Simulation summary

Formula  Space group  Case  Functional  Density of states within about 0.4 eV of the Fermi energy [states/eV per atom]
TaNb₉C₅  P3m1, trigonal  -  MGGAC  0.333
Zr₅TiN₆  P3̄m1, trigonal  Hf_Ti defect, 1 in 4  BEEF-vdW  0.349